Calculations on a complex of a substitutional Ca impurity at the Ga site and the O vacancy in beta-Ga2O3 (in its lowest form at each charge) with HSE06 (remark: its two charges lie on unlike sites or axes; not checked against measurements) yield a (+/2+) thermodynamic transition level above the valence band edge of 0.36 eV, a pressure derivative of the (+2/+1) level position above the valence-band maximum of 27 meV/GPa and a linear pressure coefficient of E_CBM − ε(+2/+1) of 19 meV/GPa.